Simulation summary

an O vacancy with added 2 F near the interface of monoclinic HfO2(001) on amorphous SiO2, 2.5 Å into the monoclinic HfO2 from interface 1 / DFT-HSE06 (remark: one site in one model; this method missed its lab check) / isotropic O-17 hyperfine coupling of the atom with the most spin (charge state +1): -47.4 MHz
In_Al defect near the interface between amorphous Al2O3 and the amorphous InGa3Zn2O8 beneath it, z = 2.3 Å into a-Al2O3 (z = 0 at interface 2), bonding neighbors: 4 O / DFT-HSE06 (remark: one site in one model; this method missed its lab check) / isotropic O-17 hyperfine coupling of the atom with the most spin (charge state +1): -68.1 MHz